Calculations on a free-standing (101) film of 6 cation layers cut from rutile (P42/mnm) TiO2 (in-plane lattice relaxed, with areas as cut, bare) with r2SCAN+rVV10 (remark: not checked against measurements; the k-mesh can miss a band edge) yield an average ionization potential of the two surfaces of 6.98 eV, a χ (mean of both faces) of 4.58 eV and a calculated band-gap energy (counting any surface states) of 2.40 eV.

Calculations on fluorinated m-HfO₂(1̄11) (18.3 F/nm²) with adsorbed F₂ (associative (non-dissociative) adsorption at 0.76 nm⁻²) with r2SCAN+rVV10 (remark: the surface is metastable, as it has a lower form; at best metastable, as a reacted form is lower in r2SCAN+rVV10) yield a distortion energy of the surface on adsorption of 0.01 eV, a deformation energy of the adsorbate of 0.00 eV, an interaction energy of the strained adsorbate and surface in the distortion/interaction analysis of -0.23 eV, an E_c^nl contribution to E_ads of -0.12 eV, an adsorption ΔZPE of 0.02 eV and an ω_max of the adsorbate (harmonic) of 1020 1/cm.

Calculations on gaseous SiCl3 (name: silicon trichloride) with ωB97M-V without VV10//ωB97X-D3(BJ) yield a μ of 0.65 D.

Calculations on CuAuSn (I4/mmm) with LAK (remark: not checked against measurements) yield a G/A (ballistic) across (001) of 0.504 ×10¹⁵ S/m², a G/A (ballistic) across (100) of 0.751 ×10¹⁵ S/m², a G/A (ballistic) across (110) of 0.718 ×10¹⁵ S/m², a G/A (ballistic) across (101) of 0.750 ×10¹⁵ S/m², a G/A (ballistic) across (111) of 0.719 ×10¹⁵ S/m² and an average Sharvin conductance per unit area over all plane orientations of 0.678 ×10¹⁵ S/m².

With DD-r2SCAN, we obtain for Ge on Hf's site in HfZrO4 (Pc) (an ordered alloy, in its lowest form at each charge) (remark: not checked against measurements) a (+/0) donor level above the valence band of 1.06 eV, a shift per unit pressure of the (+1/0) defect level measured from the valence band edge, E_T − E_V of -7 meV/GPa and a d(E_C − E_T)/dp, +1/0 level of 20 meV/GPa.

With GGA-PBEsol, we obtain for random substitution of ruthenium by copper in RuAl (Pm3̄m, cubic) (concentration 6% on the ruthenium sublattice, 2.8 per 100 sites overall) an RMS atomic displacement from lattice sites of 0.04 Å and a largest principal strain against the perfect crystal at equal volume (in any cell, uncertain by up to 2 points) of 0.2 %.

With PBE0-D3(BJ)//ωB97X-D3(BJ), we obtain for the gas-phase protolysis Cu(acac)2 + HI → Cu(acac)I + Hacac (Hacac: acetylacetone (enol), acac: acetylacetonate) (remark: the same calculation in ωB97M-V missed its lab check on activation energies) a ΔH‡(298 K) relative to separated reactants on the doublet surface of -14.6 kJ/mol.

Calculations on C on Ga's site at the perfect screw dislocation in GaAs (F-43m) (Burgers vector 1/2⟨110⟩, line along ⟨110⟩, core structure: glide set, reconstructed with a double period, one defect per 16.0 Å of line) with r²SCAN (remark: this method missed its lab check in Si) yield a dislocation binding energy for a Fermi level 0.14 eV above the valence band maximum, positive if attractive of 1.10 eV and a dislocation binding energy for a Fermi level 0.79 eV above the valence band maximum, positive if attractive of 1.83 eV.